Calculations on rhombohedral RbGdSe2 (R-3m) with PBE yield a maximum local magnetic moment of 6.91 μB, a saturation magnetisation μ_0M_s of 0.00 T and an E(lowest non-FM order) − E(FM) of -4 meV per magnetic atom. Calculations on CsFeHgAs (P4/nmm) with r2SCAN yield a maximum local magnetic moment of 2.99 μB, a saturation magnetisation μ_0M_s of 0.00 T, an unsigned degree of spin polarisation at E_F of 0.0 % and an E(lowest non-FM order) − E(FM) of -308 meV per magnetic atom.